Calculated properties

Calculations on orthorhombic NiCuAl2 (Imm2, No. 44) (-0.5% uniaxial strain along [001]) with PW91 yield a density of states N(E) averaged over approximately EF ± 0.2 eV of 0.372 states/eV per atom and an average electron speed at the Fermi level of 6.846 10⁵ m/s.

With AM05, we obtain for hexagonal Cu2SeTe (P-6m2, No. 187) a density of states N(E) averaged over approximately EF ± 0.2 eV of 0.512 states/eV per atom and an average electron speed at the Fermi level of 6.952 10⁵ m/s.

With PBEsol, we obtain for FePt2Ni3 (P4/mmm) (-1% biaxial strain in the (001) plane) a density of states N(E) averaged over approximately EF ± 0.2 eV of 1.259 states/eV per atom, a degree of spin polarisation around EF of -51.74 %, a largest local magnetic moment (spin contribution) of 2.725 Bohr magnetons, an E(ε) − E(0) of 2.301 meV atom⁻¹ and a mean in-plane normal stress in the tension-positive convention of -3.066 GPa.

With MS2, we obtain for CaSnS3 (P4mm) a density of states N(E) averaged over approximately EF ± 0.2 eV of 0.128 states/eV per atom.